Computed values

| Crystal | Symmetry | Theory | Remark | Enthalpy of mixing ΔH_mix with respect to pure Fm-3m silver and Fm-3m iron [meV per atom] |
|---|---|---|---|---|
| FeAg | P4/mmm | r²SCAN | doubtful: it includes the strain energy of another functional's geometry | 12.69 |